{"formula": "Ca₂BiO₂Br₃", "sg": "Cmcm", "xc": "PBE+D3", "magnetic moment per atom [Bohr magnetons per atom]": 0.00}